Computed values

When Ir₂Cu₃Al₃ intermetallic (space group P6̄2m, no. 189) is calculated with HSE12s, the density of states within about 0.2 eV of the Fermi level is 0.210 states/eV per atom. When Ag2Rh5 (space group I4/mmm) is calculated with r2SCAN meta-GGA, the density of states within about 0.2 eV of the Fermi level is 1.117 states/eV per atom. We ran rev-vdW-DF2 on TiPt2Ni (space group I4/mmm) and found that its density of states within about 0.2 eV of the Fermi level is 0.686 states/eV per atom and its mean Fermi velocity is 3.021 10⁵ m/s. When ZrNbFe₂ intermetallic (space group P4/mmm, no. 123) is calculated with HSE06 hybrid DFT, the density of states within about 0.2 eV of the Fermi level is 0.635 states/eV per atom, the spin polarisation near the Fermi level is -24.59 % and the largest spin moment on one atom is 2.981 μB. We ran HSE06 hybrid DFT on the lanthanum rhodium phosphide LaRhP (space group I4₁md, no. 109) (ε = -2.4% along [110], all other strain components zero) and found that its density of states within about 0.2 eV of the Fermi level is 0.383 states/eV per atom, its energy relative to the unstrained cell is 6.948 meV/atom and its uniaxial stress, positive in tension is -4.771 GPa. When the niobium zirconium tantalum silicide NbZrTa₂Si₂ (space group I4mm, no. 107) is calculated with TM, the density of states within about 0.2 eV of the Fermi level is 0.364 states/eV per atom. We ran HSE06 hybrid DFT on NiMn intermetallic (space group R3̄m, no. 166) and found that its density of states within about 0.2 eV of the Fermi level is 0.335 states/eV per atom, its spin polarisation near the Fermi level is -29.28 % and its largest spin moment on one atom is 4.046 μB. We ran r²SCAN+D3(BJ)-ATM on Mg₂Pd₃In intermetallic (space group R3̄m, no. 166) and found that its density of states within about 0.2 eV of the Fermi level is 0.331 states/eV per atom. We ran r2SCAN meta-GGA on the strontium iridium germanide SrIr₂Ge₂ (space group I4/mmm, no. 139) and found that its density of states within about 0.2 eV of the Fermi level is 0.240 states/eV per atom, its Drude plasma energy (mean over directions) is 4.030 eV, its Drude plasma energy (in the basal plane) is 3.435 eV, its Drude plasma energy (along c) is 5.012 eV, its resistivity times mean free path, ρλ (mean over directions) is 22.26 10⁻¹⁶ Ω m² and its resistivity times mean free path, ρλ (in the basal plane) is 27.61 10⁻¹⁶ Ω m². We ran DFT-LDA on the lanthanum gold nitride La₃AuN₃ (space group P4/mmm, no. 123) and found that its density of states within about 0.2 eV of the Fermi level is 0.272 states/eV per atom. When the copper indium nitride Cu₆In₂N (space group Fm3̄m, no. 225) (fixed Ni₆In₂N cell) is calculated with HSE06 hybrid DFT, the density of states within about 0.2 eV of the Fermi level is 0.362 states/eV per atom. We ran DFT (PBEsol) on RuRh₂Ag intermetallic (space group P4/mmm, no. 123) and found that its density of states within about 0.2 eV of the Fermi level is 0.889 states/eV per atom, its mean Fermi velocity is 4.660 10⁵ m/s, its shear modulus (Hill average) is 118.8 GPa, its Young's modulus (Hill average) is 304.4 GPa, its elastic constant C11 is 465.7 GPa and its elastic constant C12 is 96.77 GPa.